DFT results

corundum (Al<sub>2</sub>O<sub>3</sub>), vanadium incorporated on the Al sublattice, charge -1, spin 3/2, about C3 symmetry, nucleus: O with 3 Al at 1.80 to 1.92 Å and 1 V at 2.03 Å, 2.03 Å from the atom with the most spin, mean of 3 alike
functional: r2SCAN on HSE06 geometries
electric quadrupole interaction constant eQV_zz/h of O-17: 2.05 MHz
spin-up minus spin-down electron count in the atom's Voronoi cell: 0.059 electrons

baddeleyite-type HfO<sub>2</sub>, Bi<sub>Hf</sub>, charge 0, spin 1/2, about C1 symmetry, nucleus: O with 3 Hf at 2.11 to 2.24 Å and 1 Bi at 2.33 Å, 2.33 Å from the atom with the most spin
functional: r2SCAN on HSE06 geometries
remark: this charge is never the stable one
electric quadrupole interaction constant eQV_zz/h of O-17: -1.95 MHz
spin-up minus spin-down electron count in the atom's Voronoi cell: 0.066 electrons

ordered Hf<sub>0.5</sub>Zr<sub>0.5</sub>O<sub>2</sub> (space group Pc, no. 7), W<sub>Hf</sub>, polar orthorhombic phase, Hf and Zr in alternate (001) planes, charge +1, spin 1/2, about C1 symmetry, nucleus: O with 1 W at 2.00 Å, 2 Zr at 2.16 to 2.27 Å and 1 Hf at 2.37 Å, 2.0 Å from the atom with the most spin
functional: r2SCAN on HSE06 geometries
electric quadrupole interaction constant eQV_zz/h of O-17: -2.70 MHz
spin-up minus spin-down electron count in the atom's Voronoi cell: 0.025 electrons

monoclinic ZrO<sub>2</sub> (space group P2<sub>1</sub>/c, no. 14), N<sub>O</sub>–Nb<sub>Zr</sub>, charge -1, spin 1/2, on the O site with 4 Zr at a mean 2.21 Å, about C1 symmetry, nucleus: O with 3 Zr at 2.16 to 2.26 Å and 1 Nb at 2.20 Å, 2.2 Å from the atom with the most spin
functional: r2SCAN on HSE06 geometries
electric quadrupole interaction constant eQV_zz/h of O-17: -0.98 MHz
spin-up minus spin-down electron count in the atom's Voronoi cell: 0.036 electrons

anatase (TiO<sub>2</sub>), Y<sub>Ti</sub>–H<sub>i</sub>, charge +1, spin 1/2, about Cs symmetry, nucleus: O with 3 Ti at 1.92 to 2.00 Å, 2.67 Å from the atom with the most spin, mean of 2 alike
functional: DFT-HSE06
remark: a lower, rearranged state exists; the sign means little, as η is near 1
electric quadrupole interaction constant eQV_zz/h of O-17: 1.17 MHz
asymmetry of the EFG tensor: 0.96